- Ca3In2Ga [Cmmm]: r2SCAN+rVV10 density of states within about 0.2 eV of the Fermi energy 0.402 states/eV per atom
- AlPt2La2 [Immm, orthorhombic]: MS-B86bl density of states within about 0.2 eV of the Fermi energy 0.745 states/eV per atom
- TiMo5Sb2 [P-4m2]: r2SCAN+SOC density of states within about 0.2 eV of the Fermi energy 0.533 states/eV per atom
- Al3Cu4W [P4/mmm, tetragonal]: HSE06 (remark: doubtful: it relaxed to a cell whose proportions differ from the given one's by over 8%) density of states within about 0.2 eV of the Fermi energy 0.127 states/eV per atom